Ag4Hg2Sn2Se3S5 (space group P1) | HSE06 (remark: doubtful: it includes the strain energy of another functional's geometry) | alloy formation enthalpy from the Pmn21 parent compounds Ag2HgSnSe4 and Ag2HgSnS4: 1.338 meV atom⁻¹